1. Cs₂HfS₃ (No. 63): r²SCAN+rVV10 total magnetic moment per atom 0.00 μB/atom
2. Rh₂ZrSn(112) surface (No. 139): r²SCAN electron work function 4.05 eV